First-principles data

According to LAK on r2SCAN geometries, an O atom (bonded to 2 In, 1 Ga and 1 Zn; 3.19 Å from the defect) at interstitial H (charge +1; as a hydroxyl; nearest metals Zn at 2.3 Å, Ga at 2.4 Å, Zn at 2.4 Å, In at 2.6 Å and Zn at 2.7 Å) in amorphous InGaZnO4 (cooled at 3 K/ps) (remark: such values missed their lab check; a learned potential made the glass) has a ¹⁷O quadrupole coupling constant (C_Q) of -2.79 MHz.

According to HSE06 on r2SCAN geometries, an O atom (bonded to 2 In and 1 Ga at 1.86 to 2.13 Å) in a-In–Ga–Zn–O with cation ratio In:Ga:Zn = 2:1:1 (quenched, defect-free, sample ID 5) (remark: such values missed their lab check; a learned potential made the glass) has a ¹⁷O quadrupole coupling constant (C_Q) of 5.45 MHz.